Calculated properties

| Compound | System | Functional | Remark | Result |
|---|---|---|---|---|
| a free-standing (001) film of 2 cation layers cut from polar orthorhombic (Pca21) Hf0.5Zr0.5O2 | polar axis c, Hf and Zr in alternate planes, with 1 × (F⁻ added on the positive face and O replaced by F on the negative face) per 26 Å² cell | r2SCAN+rVV10 | not checked against measurements; it may have no barrier to the lower form; only metastable | mean bond length of F bound to 2 cations (at the polarization's negative face) 2.11 Å; mean Bader charge of F bound to 2 cations (at the polarization's negative face) -0.75 e; mean bond length of O bound to 2 cations (at the polarization's negative face) 1.98 Å; mean Bader charge of O bound to 2 cations (at the polarization's negative face) -1.19 e; mean bond length of O bound to 3 cations (at the polarization's negative face) 2.13 Å; mean Bader charge of O bound to 3 cations (at the polarization's negative face) -1.33 e |
| a free-standing (001) film of 4 cation layers cut from polar orthorhombic (Pca21) HfO2 | polar axis c, with 1 × (F⁻ added on the positive face and O replaced by F on the negative face) per 26 Å² cell | r2SCAN+rVV10 | not checked against measurements | mean bond length of F bound to 2 cations (at the polarization's positive face) 2.24 Å; mean Bader charge of F bound to 2 cations (at the polarization's positive face) -0.78 e; mean bond length of O bound to 2 cations (at the polarization's positive face) 2.00 Å; mean Bader charge of O bound to 2 cations (at the polarization's positive face) -1.28 e; mean bond length of O bound to 3 cations (at the polarization's positive face) 2.16 Å; mean Bader charge of O bound to 3 cations (at the polarization's positive face) -1.25 e |
| slab model of the orthorhombic Pca21 ZrO$_{2}$ (111) surface (free-standing, 3 cation layers) | polar axis c, with 4 × (O replaced by 2 F) on each face per 46 Å² cell | r2SCAN+rVV10 | not checked against measurements; it may have no barrier to the lower form; only metastable | mean bond length of F bound to 2 cations (inside the film) 2.18 Å; mean Bader charge of F bound to 2 cations (inside the film) -0.81 e |